Simulation summary

Compound & System & Functional & Remark & 0/-1 trap level above the valence band edge of 4H-SiC [eV] \\
\hline
•C≡Si3 defect near the interface of SiO₂ on polar-face 4H-SiC in model 3 & 4H-SiC(0001̄) C-face/SiO₂, interface no. 2, 1.0 Å on the semiconductor side & TASK & one site in one model; the same calculation in HSE06 failed its lab check & 1.45 \\